First-principles data

With SevenNet-l3i5 (machine-learned potential), we obtain for rhombohedral sodium indium oxide NaInO2 [No. 166] (uniaxial strain ε = -1.6% along [1-100]) an energy relative to the unstrained cell of 1.734 meV/atom and a uniaxial stress, positive in tension of -2.683 GPa.

With MACE-MPA-0 (machine-learned potential), we obtain for tetragonal intermetallic WPd8 [No. 139] (sheared by +1.2% between the [100] and [001] axes) an energy relative to the unstrained cell of 0.652 meV/atom and a shear stress of 1.134 GPa.

With PET-OMat-S (machine-learned potential), we obtain for monoclinic Cu2In2Te3S [No. 5] (uniaxial strain ε = +2.4% along [001]) an energy relative to the unstrained cell of 1.707 meV/atom and a uniaxial stress, positive in tension of 0.831 GPa.

With r2SCAN+D3(BJ), we obtain for trigonal Hf2Sn3S2Se8 [No. 156] ((0001) plane strained biaxially by +1.5%) an energy relative to the unstrained cell of 4.868 meV/atom and a mean in-plane stress, positive in tension of 2.059 GPa.